| Compound | Space group | System | Functional | Result | expt. |
|---|---|---|---|---|---|
| t-hafnium dioxide | - | +3% biaxial strain in the (110) plane, other dimensions held | B1WC | computed E_g^dir 6.062 eV | unstrained HfO2 (phase not stated): smallest direct gap = 5.9 eV |
| RuPSe | P21/c | on the lattice of RuAsSe | vdW-DF3-opt1 | computed E_g^dir 0.742 eV | - |
| monoclinic indium niobate (InNbO₄) | #13 | - | HSE06 hybrid DFT | computed E_g^dir 4.948 eV | - |
| KLaHf2O6 | P4/mmm | on the lattice of KLaTi2O6 | DFT-LDA | computed E_g^dir 3.432 eV | - |
| rhombohedral C₅N₄ | #161 | at 1 GPa | HSE06+D3 | computed E_g^dir 7.410 eV | - |
| wolframite-type gallium tantalate | - | +2.4% biaxial strain in the (001) plane | HSE06 hybrid DFT | computed E_g^dir 5.351 eV; E_strain 13.33 meV/atom; mean in-plane normal stress in the tension-positive convention 7.978 GPa | - |
| rhombohedral carbon oxysulfide (COS) | #160 | at 1.5 GPa | DFT-LDA | computed E_g^dir 4.222 eV | - |
| chalcopyrite CuGaSe2 | I-42d | +0.5% biaxial strain in the (100) plane | HISS | computed E_g^dir 1.950 eV; E_strain 0.313 meV/atom; mean in-plane normal stress in the tension-positive convention 0.458 GPa | unstrained CuGaSe2 (chalcopyrite, I-42d): band gap = 1.68 eV |
| MgLu2O4 | Fd-3m | - | DD-RSH-CAM | computed E_g^dir 7.270 eV | - |
| orthorhombic indium tantalate (InTaO₄) | #30 | - | DD-PBE0 | computed E_g^dir 5.606 eV | - |
| orthorhombic MgCa₂S₃ | #71 | - | DD-RSH-CAM | computed E_g^dir 4.953 eV | - |
| trigonal SrPbTeO₆ | #149 | - | HSE06 hybrid DFT | computed E_g^dir 3.449 eV | - |